DFT results

According to HSE12s, monoclinic YTiCu3Pd3 (Pm) (remark: doubtful: the cell and its end members may not have kept one structure) has an alloy formation enthalpy from the Pmm2 parent compounds YTiPd6 and YTiCu6 of -52.72 meV per atom.